{"formula": "SrHg3Ti4O12 (strontium mercury titanium oxide)", "sg": "Im-3, #204", "xc": "DFT-r2SCAN", "electronic permittivity by r2SCAN": 7.27}
{"formula": "Co6Al5Ge (cobalt aluminum germanide)", "sg": "Cmmm, #65", "xc": "DFT-r2SCAN", "formation energy [eV/atom]": -0.46}
{"formula": "Si3B4O12", "sg": "C2, #5", "xc": "r²SCAN+rVV10", "formation energy [eV/atom]": -2.77}
{"formula": "Nd2ScInO6 (neodymium scandium indium oxide)", "sg": "P31m, #157", "xc": "r²SCAN+rVV10", "bulk modulus [GPa]": 154}
{"formula": "TaBeB (tantalum beryllium boride)", "sg": "P-6m2, #187", "case": "(11-22)-oriented surface", "xc": "DFT-r2SCAN", "work function [eV]": 4.50}
{"formula": "MnInAlS4 (manganese indium aluminum sulfide)", "sg": "I-4, #82", "xc": "DFT-r2SCAN", "shear modulus [GPa]": 20, "Young's modulus [GPa]": 52}
{"formula": "RuThAsO", "sg": "P4/nmm, #129", "case": "(102)-oriented surface", "xc": "DFT-r2SCAN", "work function [eV]": 3.43}
{"formula": "TlSbO2", "sg": "Pbcm", "xc": "DFT-PBEsol", "volume [Å³/atom]": 20.1}
{"formula": "Mg3MnO4", "sg": "Pm-3m", "xc": "r²SCAN+U", "shear modulus [GPa]": 110, "Young's modulus [GPa]": 268}
{"formula": "Ga2TaNb3O12 (gallium tantalum niobium oxide)", "sg": "Cmmm, #65", "xc": "DFT-r2SCAN", "bulk modulus [GPa]": 242}
{"formula": "Ba-Pt-Cu compound BaPt2Cu", "sg": "R-3m, #166", "xc": "DFT-r2SCAN", "calculated band gap [eV]": 0.00}
{"formula": "hexagonal Sb2Te", "sg": "P-3m1", "xc": "r²SCAN+rVV10", "formation energy [eV/atom]": -0.07}